Simulation summary

monoclinic ZrO2 (P21/c), B on O's site, site 4e at 0.43 0.17 0.66 by r²SCAN with HSE06 band edges (remark: further charges may be stable) -> (+1/+3) CTL above the VBM 3.60 eV, (+1/+3) CTL below the CBM 1.61 eV, (0/+1) CTL below the CBM 0.90 eV, (-1/0) CTL above the VBM 4.34 eV, (-1/0) CTL below the CBM 0.86 eV, (-3/-1) CTL above the VBM 4.57 eV
trigonal BaSi4O9 (#150), nitrogen-on-oxygen substitution, site 6g at 0.11 0.79 0.33 by HSE06 -> (+1/+2) CTL above the VBM 1.15 eV, (+1/+2) CTL below the CBM 5.30 eV, (0/+1) CTL above the VBM 1.25 eV, (0/+1) CTL below the CBM 5.20 eV, (-1/0) CTL above the VBM 2.44 eV, (-1/0) CTL below the CBM 4.01 eV
monoclinic Hg(NO3)(OH) (#14), oxygen-site vacancy, site 4e at 0.44 0.2 0.5 by HSE06 (remark: further charges may be stable) -> (+1/+2) CTL above the VBM 0.30 eV, (+1/+2) CTL below the CBM 3.49 eV, (0/+1) CTL above the VBM 1.38 eV, (0/+1) CTL below the CBM 2.41 eV
monoclinic HfO2 (P21/c), vacancy of O next to a vacancy of O by r²SCAN (remark: at or just beyond a band edge in HSE06) -> (-4/-3) CTL above the VBM 4.99 eV
tetragonal ThNI (#129), interstitial hydrogen by r²SCAN+rVV10 with HSE06 band edges -> (-1/+1) CTL above the VBM 2.40 eV, (-1/+1) CTL below the CBM 1.32 eV
orthorhombic HgCd2Te3 (#36), mercury-site vacancy by HSE06 (remark: further charges may be stable) -> (0/+2) CTL above the VBM 0.18 eV, (0/+2) CTL below the CBM 0.88 eV, (-2/0) CTL above the VBM 0.35 eV, (-2/0) CTL below the CBM 0.71 eV
monoclinic Ag2SiTe3 (#9), tellurium-site vacancy, site 4a at 0.39 0.42 0.11 by r²SCAN+rVV10 with HSE06 band edges -> (-1/0) CTL above the VBM 0.95 eV, (-1/0) CTL below the CBM 0.16 eV
tetragonal Ga2SiS (#122), magnesium-on-gallium substitution by DD-RSH-CAM -> (0/+1) CTL above the VBM 0.36 eV, (0/+1) CTL below the CBM 1.77 eV, (-1/0) CTL above the VBM 0.81 eV, (-1/0) CTL below the CBM 1.32 eV
orthorhombic BaHgSe2 (#26), barium antisite on the mercury site, site 2b at 0.5 0.14 0.51 by DD-RSH-CAM -> (+1/+2) CTL above the VBM 0.10 eV, (+1/+2) CTL below the CBM 1.80 eV, (0/+1) CTL above the VBM 0.33 eV, (0/+1) CTL below the CBM 1.57 eV
cubic RhSbSe (#198), interstitial hydrogen by HSE06 -> (0/+1) CTL above the VBM 1.14 eV, (0/+1) CTL below the CBM 0.05 eV
cubic GaAl3Sb4 (#215), iron-on-gallium substitution by HSE06 -> (-1/0) CTL above the VBM 0.19 eV, (-1/0) CTL below the CBM 0.93 eV
orthorhombic HfS3 (#63), chlorine-on-sulfur substitution, site 4c at 0 0.72 0.25 by r²SCAN+rVV10 with HSE06 band edges -> (-1/+1) CTL above the VBM 1.31 eV, (-1/+1) CTL below the CBM 0.48 eV, (-3/-1) CTL above the VBM 1.74 eV, (-3/-1) CTL below the CBM 0.05 eV
monoclinic C9H7AgN2 (#4), sulfur-on-nitrogen substitution, site 2a at 0.02 0.51 0.29 by DD-RSH-CAM -> (0/+1) CTL above the VBM 2.68 eV, (0/+1) CTL below the CBM 2.33 eV, (-1/0) CTL above the VBM 4.45 eV, (-1/0) CTL below the CBM 0.55 eV
monoclinic Cu2ZnSiTeS3 (#8), copper-site vacancy by r²SCAN with HSE06 band edges -> (-1/0) CTL above the VBM 0.11 eV, (-1/0) CTL below the CBM 1.74 eV
cubic MgCd3Se4 (#215), interstitial hydrogen by DD-RSH-CAM -> (-1/+1) CTL above the VBM 2.20 eV, (-1/+1) CTL below the CBM 0.43 eV
Zn4TeSe3 (R3m), F on Te's site by HSE06 -> (-1/+1) CTL above the VBM 1.14 eV, (-1/+1) CTL below the CBM 0.38 eV